NaCl-type SrS, at a pressure of 1.5 GPa by PBE+D3 → directionally averaged hole effective mass (harmonic mean) 0.504 m0
tantalum nitride TaN (space group I41md), (001) in-plane biaxial strain of +2% by GLLB-SC → directionally averaged hole effective mass (harmonic mean) 0.233 m0
tungsten molybdenum sulfide W2MoS6, two-dimensional crystal, uniaxial ε = +2.4% along the shortest lattice translation by GFN1-xTB (tight binding) → directionally averaged hole effective mass (harmonic mean) 1.046 m0, elastic strain energy 5.138 meV/atom, σ2D (uniaxial, tensile positive) 2.204 N/m
Li2La2Si3O10 (space group I4/mmm) by mBJ → directionally averaged hole effective mass (harmonic mean) 1.201 m0